- Pd2GeSi (Pmn21), (100) surface, 5.2 Å film: PBE work function 4.5 eV
- rock-salt ZrC (Fm3̄m, no. 225), (001)-oriented surface, d_slab = 7.0 Å: LDA work function 4.3 eV; vs measured: ZrC (Fm-3m): work function = 3.8 eV